Calculated properties

tetragonal CoRhIrPt (P4mm, No. 99); DFT-r2SCAN; shear modulus G 139 GPa; elastic modulus (E) 357 GPa; Poisson's ratio (μ) 0.28; D_calc 16.8 g cm⁻³; bulk modulus −V(∂P/∂V) 269 GPa; AU 0.46
tetragonal CuIn4 (P4/mmm, No. 123); DFT-r2SCAN; shear modulus G 18.1 GPa; elastic modulus (E) 48.7 GPa; Poisson's ratio (μ) 0.35; D_calc 7.28 g cm⁻³; bulk modulus −V(∂P/∂V) 53.8 GPa; AU 3.2
orthorhombic TaNb4C5 (Immm, No. 71); DFT-r2SCAN; shear modulus G 217 GPa; elastic modulus (E) 530 GPa; Poisson's ratio (μ) 0.22; D_calc 9.06 g cm⁻³; bulk modulus −V(∂P/∂V) 318 GPa; AU 0.22
orthorhombic C5H9ErN2O8 (C2221, No. 20); r2SCAN+rVV10; shear modulus G 15.1 GPa; elastic modulus (E) 41.1 GPa; Poisson's ratio (μ) 0.36; D_calc 2.61 g cm⁻³; bulk modulus −V(∂P/∂V) 44.5 GPa; AU 1.2
trigonal SrMnRhO6 (P312, No. 149); DFT-r2SCAN; shear modulus G 45.5 GPa; elastic modulus (E) 120 GPa; Poisson's ratio (μ) 0.31; D_calc 4.80 g cm⁻³; bulk modulus −V(∂P/∂V) 98.8 GPa; AU 1.0
orthorhombic Mg5ZrZn6 (Cmmm, No. 65); DFT-r2SCAN; shear modulus G 30.0 GPa; elastic modulus (E) 78.1 GPa; Poisson's ratio (μ) 0.30; D_calc 4.79 g cm⁻³; bulk modulus −V(∂P/∂V) 65.5 GPa; AU 3.1
orthorhombic Na2YbCdSb2 (Pmc21, No. 26); r2SCAN+rVV10; shear modulus G 19.2 GPa; elastic modulus (E) 48.8 GPa; Poisson's ratio (μ) 0.27; D_calc 5.89 g cm⁻³; bulk modulus −V(∂P/∂V) 35.6 GPa; AU 0.39
orthorhombic CaLaIr2Ga (Imm2, No. 44); DFT-r2SCAN; shear modulus G 38.9 GPa; elastic modulus (E) 104 GPa; Poisson's ratio (μ) 0.33; D_calc 9.88 g cm⁻³; bulk modulus −V(∂P/∂V) 102 GPa; AU 0.58
orthorhombic Y2AgSe (Cmcm, No. 63); DFT-r2SCAN; shear modulus G 32.7 GPa; elastic modulus (E) 85.8 GPa; Poisson's ratio (μ) 0.31; D_calc 6.17 g cm⁻³; bulk modulus −V(∂P/∂V) 75.8 GPa; AU 1.4
MgHf5N6 (C2/m); DFT-r2SCAN; shear modulus G 180 GPa; elastic modulus (E) 439 GPa; Poisson's ratio (μ) 0.22; D_calc 12.2 g cm⁻³; bulk modulus −V(∂P/∂V) 261 GPa; AU 0.12
YRh2GaGe (I4mm); DFT-r2SCAN; shear modulus G 67.2 GPa; elastic modulus (E) 174 GPa; Poisson's ratio (μ) 0.29; D_calc 8.29 g cm⁻³; bulk modulus −V(∂P/∂V) 139 GPa; AU 0.19
Ca2LaMg (I4/mmm); DFT-r2SCAN; shear modulus G 16.1 GPa; elastic modulus (E) 39.4 GPa; Poisson's ratio (μ) 0.23; D_calc 2.73 g cm⁻³; bulk modulus −V(∂P/∂V) 23.9 GPa; AU 1.2
6H-BaCrO3; r2SCAN+U; shear modulus G 79.2 GPa; elastic modulus (E) 202 GPa; Poisson's ratio (μ) 0.27; D_calc 6.27 g cm⁻³; bulk modulus −V(∂P/∂V) 149 GPa; AU 0.25
HfNi5Ge (P4/mmm); DFT-r2SCAN; shear modulus G 69.5 GPa; elastic modulus (E) 185 GPa; Poisson's ratio (μ) 0.33; D_calc 10.1 g cm⁻³; bulk modulus −V(∂P/∂V) 182 GPa; AU 0.26
tetragonal SrTaO3 (P4/mbm, No. 127); DFT-r2SCAN; shear modulus G 85.1 GPa; elastic modulus (E) 222 GPa; Poisson's ratio (μ) 0.30; D_calc 8.05 g cm⁻³; bulk modulus −V(∂P/∂V) 185 GPa; AU 0.80
tetragonal TaPt2Cu (I4/mmm, No. 139); DFT-r2SCAN; shear modulus G 94.3 GPa; elastic modulus (E) 252 GPa; Poisson's ratio (μ) 0.34; D_calc 17.8 g cm⁻³; bulk modulus −V(∂P/∂V) 259 GPa; AU 1.3